Formula  Space group  Method  Calculated band gap [eV]
FrAuO2  Cmcm  r²SCANh  2.9
Gd4BiO4Cl  Cmmm  r²SCAN+rVV10  1.9